DFT results

(-111)-oriented β-ZrF4 surface, ligand transfer F* + HCOOH → HCOO* + HF, which hands HCOO to a top Zr atom (originally bonded to 6 F), in-plane supercell area: 1.80 nm2 by r2SCAN+rVV10 (remark: the saddle may be that of another motion) -> Bader charge of the reacting Zr atom at the transition state 2.87 e, Bader charge of the reacting F atom at the transition state -0.74 e, Bader charge of the reacting H atom at the transition state 0.75 e